Computed values

LaPd2Si [Cmcm] was studied in DFT (r2SCAN), where its electrons per atom (filled shells, La 5d) equals 2.0, its band centre from the Fermi level (filled shells, La 5d) equals -2.62 eV, its electrons per atom (filled shells, La 4f) equals 0.2, its band centre from the Fermi level (filled shells, La 4f) equals -2.18 eV, its electrons per atom (filled shells, Pd 4d) equals 9.2 and its band centre from the Fermi level (filled shells, Pd 4d) equals -3.69 eV.
Within r2SCAN+rVV10, AuAgBa<sub>2</sub>Sb<sub>2</sub> [P-6m2, No. 187] is found to have an electrons per atom (filled shells, Sb 5s) of 1.8, a band centre from the Fermi level (filled shells, Sb 5s) of -9.57 eV, an electrons per atom (filled shells, Sb 5p) of 4.5 and a band centre from the Fermi level (filled shells, Sb 5p) of -2.53 eV.
Within DFT (r2SCAN), IrAgF<sub>5</sub> [C2/c, No. 15] is found to have an electrons per atom (filled shells, Ag 4d) of 9.9, a band centre from the valence band top (filled shells, Ag 4d) of -1.14 eV, an electrons per atom (filled shells, Ir 5d) of 6.5, a band centre from the valence band top (filled shells, Ir 5d) of -3.32 eV, an electrons per atom (filled shells, F 2p) of 5.5 and a band centre from the valence band top (filled shells, F 2p) of -4.96 eV.
CuRh<sub>4</sub>Ti<sub>5</sub> [P4/mmm, No. 123] was studied in DFT (r2SCAN), where its electrons per atom (filled shells, Ti 3d) equals 2.8, its band centre from the Fermi level (filled shells, Ti 3d) equals -2.61 eV, its electrons per atom (filled shells, Rh 4d) equals 8.3, its band centre from the Fermi level (filled shells, Rh 4d) equals -3.66 eV, its electrons per atom (filled shells, Cu 3d) equals 9.6 and its band centre from the Fermi level (filled shells, Cu 3d) equals -3.48 eV.
Within DFT (r2SCAN), zinc chromate [C2/m, No. 12] is found to have an electrons per atom (filled shells, Zn 3d) of 9.9, a band centre from the valence band top (filled shells, Zn 3d) of -4.25 eV, an electrons per atom (filled shells, Cr 3d) of 3.9, a band centre from the valence band top (filled shells, Cr 3d) of -3.85 eV, an electrons per atom (filled shells, O 2p) of 4.8 and a band centre from the valence band top (filled shells, O 2p) of -2.55 eV.
Within DFT (r2SCAN), Ru<sub>2</sub>MnAs [Fm-3m, No. 225] is found to have an electrons per atom (filled shells, Mn 3d) of 5.6, a band centre from the Fermi level (filled shells, Mn 3d) of -3.19 eV, an electrons per atom (filled shells, Ru 4d) of 7.5, a band centre from the Fermi level (filled shells, Ru 4d) of -3.03 eV, an electrons per atom (filled shells, As 4s) of 1.5 and a band centre from the Fermi level (filled shells, As 4s) of -13.04 eV.
GaPd<sub>3</sub>Li [Cmcm, No. 63] was studied in DFT (r2SCAN), where its electrons per atom (filled shells, Pd 4d) equals 9.4, its band centre from the Fermi level (filled shells, Pd 4d) equals -2.99 eV, its electrons per atom (filled shells, Ga 4s) equals 1.2, its band centre from the Fermi level (filled shells, Ga 4s) equals -7.16 eV, its electrons per atom (filled shells, Ga 4p) equals 2.2 and its band centre from the Fermi level (filled shells, Ga 4p) equals -3.71 eV.
YbPd2Sn [Fm-3m] was studied in DFT (r2SCAN), where its electrons per atom (filled shells, Sn 5s) equals 1.2, its band centre from the Fermi level (filled shells, Sn 5s) equals -7.84 eV, its electrons per atom (filled shells, Sn 5p) equals 2.7 and its band centre from the Fermi level (filled shells, Sn 5p) equals -3.09 eV.
Within DFT (r2SCAN), YSbS [P4/nmm] is found to have an electrons per atom (filled shells, Y 4d) of 1.9, an electrons per atom (filled shells, Sb 5s) of 1.6, a band centre from the Fermi level (filled shells, Sb 5s) of -9.55 eV, an electrons per atom (filled shells, Sb 5p) of 3.4, an electrons per atom (filled shells, S 3p) of 4.8 and a band centre from the Fermi level (filled shells, S 3p) of -3.57 eV.
Within DFT (r2SCAN), TiHf<sub>2</sub>P<sub>2</sub> [P4/mbm, No. 127] is found to have an electrons per atom (filled shells, Hf 5d) of 3.3, a band centre from the Fermi level (filled shells, Hf 5d) of -3.23 eV, an electrons per atom (filled shells, Ti 3d) of 3.0, a band centre from the Fermi level (filled shells, Ti 3d) of -1.84 eV, an electrons per atom (filled shells, P 3p) of 3.7 and a band centre from the Fermi level (filled shells, P 3p) of -4.90 eV.
Ga<sub>3</sub>Co<sub>8</sub>Fe<sub>4</sub>Ge [R-3m, No. 166] was studied in DFT (r2SCAN), where its electrons per atom (filled shells, Fe 3d) equals 6.6, its band centre from the Fermi level (filled shells, Fe 3d) equals -3.28 eV, its electrons per atom (filled shells, Co 3d) equals 7.9, its band centre from the Fermi level (filled shells, Co 3d) equals -2.16 eV, its electrons per atom (filled shells, Ga 4s) equals 1.3 and its band centre from the Fermi level (filled shells, Ga 4s) equals -7.82 eV.
PtIrSc<sub>2</sub> [Fm-3m, No. 225] was studied in DFT (r2SCAN), where its electrons per atom (filled shells, Sc 3d) equals 1.8, its band centre from the Fermi level (filled shells, Sc 3d) equals -3.16 eV, its electrons per atom (filled shells, Ir 5d) equals 8.1, its band centre from the Fermi level (filled shells, Ir 5d) equals -2.99 eV, its electrons per atom (filled shells, Pt 5d) equals 9.0 and its band centre from the Fermi level (filled shells, Pt 5d) equals -4.02 eV.
Within r2SCAN+rVV10, Pd<sub>4</sub>Sr<sub>3</sub>Sb<sub>4</sub> [Pmmm, No. 47] is found to have an electrons per atom (filled shells, Pd 4d) of 9.5, a band centre from the Fermi level (filled shells, Pd 4d) of -2.91 eV, an electrons per atom (filled shells, Sb 5s) of 1.6, a band centre from the Fermi level (filled shells, Sb 5s) of -9.69 eV, an electrons per atom (filled shells, Sb 5p) of 3.9 and a band centre from the Fermi level (filled shells, Sb 5p) of -2.93 eV.
VSnSbO<sub>6</sub> [P4<sub>2</sub>nm, No. 102] was studied in r2SCAN+U, where its electrons per atom (filled shells, Sn 5s) equals 0.6, its band centre from the valence band top (filled shells, Sn 5s) equals -8.18 eV, its electrons per atom (filled shells, Sn 5p) equals 0.9, its band centre from the valence band top (filled shells, Sn 5p) equals -5.73 eV, its electrons per atom (filled shells, V 3d) equals 3.0 and its band centre from the valence band top (filled shells, V 3d) equals -2.22 eV.
Sc6In5Sn [Immm] was studied in DFT (r2SCAN), where its electrons per atom (filled shells, Sn 5s) equals 1.4, its band centre from the Fermi level (filled shells, Sn 5s) equals -7.89 eV, its electrons per atom (filled shells, Sn 5p) equals 3.0 and its band centre from the Fermi level (filled shells, Sn 5p) equals -2.94 eV.
Within DFT (r2SCAN), InPtTm [P-62m, No. 189] is found to have an electrons per atom (filled shells, Tm 5d) of 2.0, a band centre from the Fermi level (filled shells, Tm 5d) of -2.72 eV, an electrons per atom (filled shells, Pt 5d) of 9.0, a band centre from the Fermi level (filled shells, Pt 5d) of -3.47 eV, an electrons per atom (filled shells, In 5s) of 1.1 and a band centre from the Fermi level (filled shells, In 5s) of -6.10 eV.
Within DFT (r2SCAN), RuNi<sub>6</sub>V<sub>2</sub> [C2/m, No. 12] is found to have an electrons per atom (filled shells, V 3d) of 3.9, a band centre from the Fermi level (filled shells, V 3d) of -2.50 eV, an electrons per atom (filled shells, Ni 3d) of 8.8, a band centre from the Fermi level (filled shells, Ni 3d) of -2.23 eV, an electrons per atom (filled shells, Ru 4d) of 7.4 and a band centre from the Fermi level (filled shells, Ru 4d) of -3.28 eV.
Ba3La2MoO9 [P-3m1] was studied in DFT (r2SCAN), where its electrons per atom (filled shells, Mo 4d) equals 3.3, its band centre from the valence band top (filled shells, Mo 4d) equals -4.18 eV, its electrons per atom (filled shells, O 2p) equals 4.9 and its band centre from the valence band top (filled shells, O 2p) equals -1.59 eV.
Within DFT (r2SCAN), YLa<sub>3</sub> [I4/mmm, No. 139] is found to have an electrons per atom (filled shells, La 5d) of 2.4, a band centre from the Fermi level (filled shells, La 5d) of -0.85 eV, an electrons per atom (filled shells, La 4f) of 0.1, a band centre from the Fermi level (filled shells, La 4f) of -0.50 eV, an electrons per atom (filled shells, Y 4d) of 1.7 and a band centre from the Fermi level (filled shells, Y 4d) of -0.77 eV.
Within DFT (r2SCAN), Na6Mo10O33 [P-1] is found to have an electrons per atom (filled shells, Mo 4d) of 3.4, a band centre from the valence band top (filled shells, Mo 4d) of -3.65 eV, an electrons per atom (filled shells, O 2p) of 4.7 and a band centre from the valence band top (filled shells, O 2p) of -1.98 eV.
Within r2SCAN+rVV10, Dy$_{5}$CoSb$_{2}$ [No. 62] is found to have an electrons per atom (filled shells, Dy 5d) of 2.2, a band centre from the Fermi level (filled shells, Dy 5d) of -1.96 eV, an electrons per atom (filled shells, Co 3d) of 7.9, a band centre from the Fermi level (filled shells, Co 3d) of -1.76 eV, an electrons per atom (filled shells, Sb 5s) of 1.5 and a band centre from the Fermi level (filled shells, Sb 5s) of -9.93 eV.
PbZn<sub>2</sub>B<sub>2</sub>O<sub>6</sub> [Pccn, No. 56] was studied in DFT (r2SCAN), where its electrons per atom (filled shells, Pb 6s) equals 1.8, its band centre from the valence band top (filled shells, Pb 6s) equals -5.40 eV, its electrons per atom (filled shells, Pb 6p) equals 1.0, its band centre from the valence band top (filled shells, Pb 6p) equals -2.88 eV, its electrons per atom (filled shells, Zn 3d) equals 9.9 and its band centre from the valence band top (filled shells, Zn 3d) equals -4.24 eV.
Within DFT (r2SCAN), Nb<sub>5</sub>ZrC<sub>5</sub> [C2/m, No. 12] is found to have an electrons per atom (filled shells, Zr 4d) of 2.9, an electrons per atom (filled shells, Nb 4d) of 3.9, a band centre from the Fermi level (filled shells, Nb 4d) of -3.53 eV, an electrons per atom (filled shells, C 2p) of 3.2 and a band centre from the Fermi level (filled shells, C 2p) of -4.14 eV.
Within r2SCAN+rVV10, antifluorite Rb2Se [Fm-3m] is found to have an electrons per atom (filled shells, Rb 4p) of 6.0, a band centre from the valence band top (filled shells, Rb 4p) of -10.72 eV, an electrons per atom (filled shells, Se 4p) of 5.4 and a band centre from the valence band top (filled shells, Se 4p) of -0.27 eV.
Al<sub>3</sub>V<sub>4</sub> [I4/mmm, No. 139] was studied in DFT (r2SCAN), where its electrons per atom (filled shells, V 3d) equals 4.0, its band centre from the Fermi level (filled shells, V 3d) equals -1.33 eV, its electrons per atom (filled shells, Al 3p) equals 2.3 and its band centre from the Fermi level (filled shells, Al 3p) equals -3.15 eV.
Pt<sub>7</sub>Eu<sub>3</sub>B<sub>2</sub> [R-3m, No. 166] was studied in DFT (r2SCAN), where its electrons per atom (filled shells, Eu 5d) equals 1.7, its band centre from the Fermi level (filled shells, Eu 5d) equals -3.34 eV, its electrons per atom (filled shells, Eu 4f) equals 6.8, its band centre from the Fermi level (filled shells, Eu 4f) equals -0.24 eV, its electrons per atom (filled shells, Pt 5d) equals 8.9 and its band centre from the Fermi level (filled shells, Pt 5d) equals -3.74 eV.
Within DFT (r2SCAN), Ag5Au [Amm2] is found to have an electrons per atom (filled shells, Ag 4d) of 9.9, a band centre from the Fermi level (filled shells, Ag 4d) of -4.73 eV, an electrons per atom (filled shells, Au 5d) of 9.8 and a band centre from the Fermi level (filled shells, Au 5d) of -4.33 eV.
Within DFT (r2SCAN), Y<sub>3</sub>LiS<sub>4</sub> [Pm-3m, No. 221] is found to have an electrons per atom (filled shells, Y 4d) of 2.1, an electrons per atom (filled shells, S 3p) of 4.8 and a band centre from the Fermi level (filled shells, S 3p) of -4.99 eV.
Ti<sub>6</sub>YGe<sub>4</sub> [R-3m, No. 166] was studied in DFT (r2SCAN), where its electrons per atom (filled shells, Y 4d) equals 2.3, its band centre from the Fermi level (filled shells, Y 4d) equals -2.40 eV, its electrons per atom (filled shells, Ti 3d) equals 2.9, its band centre from the Fermi level (filled shells, Ti 3d) equals -1.62 eV, its electrons per atom (filled shells, Ge 4s) equals 1.4 and its band centre from the Fermi level (filled shells, Ge 4s) equals -8.95 eV.
Zn<sub>6</sub>AuAg<sub>3</sub> [P2<sub>1</sub>/m, No. 11] was studied in DFT (r2SCAN), where its electrons per atom (filled shells, Ag 4d) equals 9.9, its band centre from the Fermi level (filled shells, Ag 4d) equals -5.43 eV, its electrons per atom (filled shells, Au 5d) equals 9.8, its band centre from the Fermi level (filled shells, Au 5d) equals -5.16 eV, its electrons per atom (filled shells, Zn 3d) equals 10 and its band centre from the Fermi level (filled shells, Zn 3d) equals -7.84 eV.
Within DFT (r2SCAN), La2Ir4GeP3 [P-4m2] is found to have an electrons per atom (filled shells, La 5d) of 2.3, a band centre from the Fermi level (filled shells, La 5d) of -3.22 eV, an electrons per atom (filled shells, La 4f) of 0.2, a band centre from the Fermi level (filled shells, La 4f) of -2.21 eV, an electrons per atom (filled shells, Ir 5d) of 7.9 and a band centre from the Fermi level (filled shells, Ir 5d) of -3.49 eV.
NaSc(HPO4)2 [Cc] was studied in DFT (r2SCAN), where its electrons per atom (filled shells, O 2p) equals 5.0 and its band centre from the valence band top (filled shells, O 2p) equals -2.65 eV.